Computed values

DFT (PBEsol) predicts that a (10-10)-oriented film of EuMg2 (about 11 Å thick) has a spin polarisation near the Fermi level of 30.83 % and a highest spin moment of any atom of 7.113 μB. HSE06 hybrid DFT predicts that orthorhombic Co5Ta in Cmmm, orthorhombic has a density of states N(E) averaged over approximately E_F ± 0.2 eV of 0.289 states/eV per atom, a spin polarisation near the Fermi level of 16.47 % and a highest spin moment of any atom of 1.782 μB. r2SCAN meta-GGA gives V_C[0] in orthorhombic Ge5Si2C in Cmm2, orthorhombic (32-atom cell) (remark: doubtful: a label or description may not fit the structure that was computed) an average displacement of first-nearest-neighbor atoms away from the defect site of -0.233 Å. HSE06 hybrid DFT predicts that the (010) surface of V5Si in Cmmm (6.1 Å film) has a density of states N(E) averaged over approximately E_F ± 0.2 eV of 1.022 states/eV per atom. DFT-LDA gives V_Na[0] in tetragonal Al2NaKSi2 in P4mm, tetragonal (48-atom cell) (remark: doubtful) a total spin magnetic moment of the cell of 0.000 μB and a highest spin moment of any atom of 0.000 μB. DFT (PBEsol) predicts that Zn substituting for Au in Ba2Pd4AuGe3 in P-4m2 (1 in 4) has a substitution energy E_sub of -0.42 eV. PET-OMat-S (machine-learned potential) gives Mn_Mg in β-NaFeO2-type MgSiN2 (1 in 8) a substitution energy E_sub of 2.14 eV. r²SCAN+D3(BJ)-ATM gives a neutral vanadium-on-titanium antisite (site 4 of 4) in triclinic VTi4ZrN6 in P1, triclinic (36-atom cell, from the pure elements) (remark: doubtful: it includes the strain energy of another functional's geometry) a ΔE_f of 1.46 eV. MACE-MPA-0+D3(BJ) (machine-learned potential) gives the (100) surface of KAgSe in P4/nmm (4.4 Å film) a surface formation energy of 0.54 J m⁻². r2SCAN meta-GGA gives tetragonal CuMoTiHf in P4mm, tetragonal a ΔH_f of -0.12 eV/atom. evGW0@PBEsol gives tetragonal BiOBr a computed lowest direct bandgap of 3.911 eV. In the lab, BiOBr (P4/nmm) shows a smallest direct gap of 3.0 eV (293 K, optical absorption). r2SCAN meta-GGA predicts that the (311) cubic Ir3V surface in Pm-3m, cubic (4.6 Å film) has a work function Φ of 5.02 eV. vdW-DF-C09 gives the (111) cubic RuMg2H6 surface in Fm-3m, cubic (3.8 Å film) a computed lowest direct bandgap of 3.452 eV. r2SCAN meta-GGA gives trigonal CuNiCo4 in P3m1, trigonal a ΔH_f of 0.04 eV/atom. DFT (PBEsol) gives Pt_Fe (site 2 of 3) in tetragonal NiFe7 in P4/mmm, tetragonal (1 in 28) (remark: doubtful) a density of states N(E) averaged over approximately E_F ± 0.4 eV of 1.358 states/eV per atom, a spin polarisation near the Fermi level of 11.73 %, a total spin magnetic moment of the cell of 29.76 μB and a highest spin moment of any atom of 1.885 μB. DFT (PBEsol) gives V_Te[0] in a sheet of Cu2TeCl6 (36-atom cell) a work function Φ of 6.17 eV.